Simulation summary

Task: estimate the r²SCAN+U result for Rh₂CuAg₃O₆ (C2/m).
Answer: density of electronic states at ε_F 0.20 per eV per atom

Q: What does r²SCAN + spin-orbit coupling give for C₈H₂₄AsInSi₂ (P1̄)?
A: The valence-band spin-splitting energy is 0.00 meV, the VB spin-splitting coefficient α is 0.00 eV Å, the conduction-electron spin splitting is 0.00 meV and the conduction-band spin-splitting coefficient α is 0.00 eV Å.